Computed values

formula	space group	theory	computed energy band gap [eV]
monoclinic V₂O₃F	Pc	PBE+U	0.69
orthorhombic Bi₂WO₆	Aea2	hybrid DFT (HSE06)	3.32
orthorhombic Co(NH₂)₂	Ibam	r2SCAN+rVV10	1.34
BaCdSn	P-62m	DFT (r2SCAN)	0.00